monoclinic HfO2 [P2_1/c, #14], Al–Sc defect pair (Al_{Hf}–Sc_{Hf}), charge -1, spin 1/2, about C1 symmetry, nucleus: O with 3 Hf at 2.10 to 2.14 Å and 1 O at 2.16 Å, 2.16 Å from the atom with the most spin
functional: PBEsol on HSE06 geometries
remark: this charge is never the stable one
isotropic ¹⁷O hyperfine coupling a: -52.0 MHz
axial ¹⁷O hyperfine coupling b (A∥ = a + 2b): -58.7 MHz
quadrupole coupling eQVzz/h of ¹⁷O: -4.67 MHz
net spin on the atom (in its Voronoi cell): 0.367 electrons